DFT results

compound & symmetry & method & remark & energy relative to the F-43m structure [meV/atom] \\
\hline
Co$_5$Zr & Cmmm & DFT (LDA) & doubtful: it includes the strain energy of another functional's geometry & 34.21 \\